Computed values

NbPdZn2 (P4/mmm)
functional: GGA-PBEsol
remark: doubtful: it relaxed to a cell whose proportions differ from the given one's by over 8%
C13: 151.3 GPa
C33: 170.8 GPa
C44: 105.5 GPa
isotropically averaged Drude plasma energy: 5.065 eV
intraband plasma frequency ωp (E ∥ ab): 5.433 eV
ωp ∥ c: 4.236 eV

ordered Ta₀.₅Nb₀.₅Ru (P4/mmm)
functional: GGA-PBEsol
C13: 197.5 GPa
C33: 353.0 GPa
C44: 79.52 GPa
VRH Poisson's ratio: 0.345
vL (polycrystal): 5.423 km s⁻¹
polycrystalline shear wave velocity: 2.636 km s⁻¹

Li₂BeGeSe₄ (I4̄)
functional: GGA-PBEsol
C13: 36.46 GPa
C33: 52.21 GPa
C44: 29.63 GPa
VRH Poisson's ratio: 0.305
vL (polycrystal): 4.063 km s⁻¹
polycrystalline shear wave velocity: 2.153 km s⁻¹

AgZnAsSe₄ (I4̄)
functional: GGA-PBEsol
C13: 30.50 GPa
C33: 56.68 GPa
C44: 26.55 GPa
VRH Poisson's ratio: 0.280
vL (polycrystal): 3.425 km s⁻¹
polycrystalline shear wave velocity: 1.894 km s⁻¹

AgAl3As2Se2 (P-4m2)
functional: LDA
C13: 59.09 GPa
C33: 99.62 GPa
C44: 31.03 GPa
VRH Poisson's ratio: 0.333
vL (polycrystal): 4.894 km s⁻¹
polycrystalline shear wave velocity: 2.449 km s⁻¹

Rh2CdIn (P4/mmm)
functional: GGA-PBEsol
C13: 140.7 GPa
C33: 219.5 GPa
C44: 100.5 GPa
VRH Poisson's ratio: 0.317
vL (polycrystal): 4.838 km s⁻¹
polycrystalline shear wave velocity: 2.504 km s⁻¹

Al₃P₂As (P6₃mc)
functional: GGA-PBEsol
C13: 42.25 GPa
C33: 163.7 GPa
C44: 34.12 GPa
VRH Poisson's ratio: 0.280
calculated Vickers hardness (empirical relation): 6.347 GPa
vL (polycrystal): 6.964 km s⁻¹

Ti-Co-Zn compound Ti₃Co₄Zn (R3̄m)
functional: GGA-PBEsol
C13: 126.2 GPa
C33: 307.7 GPa
C44: 63.07 GPa
maximum spin magnetic moment on a single atom: 0.615 μB
VRH Poisson's ratio: 0.330
vL (polycrystal): 6.139 km s⁻¹

CoCu8 (I4/mmm)
functional: GGA-PBEsol
C13: 151.7 GPa
C33: 213.0 GPa
C44: 103.3 GPa
maximum spin magnetic moment on a single atom: 1.077 μB
VRH Poisson's ratio: 0.337
vL (polycrystal): 5.241 km s⁻¹

Ni-Pt-Bi compound NiPtBi₂ (P3̄m1)
functional: GGA-PBEsol
C13: 87.93 GPa
C33: 186.4 GPa
C44: 44.71 GPa
VRH Poisson's ratio: 0.352
vL (polycrystal): 3.483 km s⁻¹
polycrystalline shear wave velocity: 1.666 km s⁻¹

NbCu2 (I4/mmm)
functional: GGA-PBEsol
C13: 149.8 GPa
C33: 218.9 GPa
C44: 111.9 GPa
isotropically averaged Drude plasma energy: 7.274 eV
intraband plasma frequency ωp (E ∥ ab): 7.785 eV
ωp ∥ c: 6.128 eV

Sc2SbS (R3m)
functional: GGA-PBEsol
C13: 59.41 GPa
C33: 169.4 GPa
C44: 49.50 GPa
isotropically averaged Drude plasma energy: 2.830 eV
intraband plasma frequency ωp (E ∥ ab): 3.213 eV
ωp ∥ c: 1.838 eV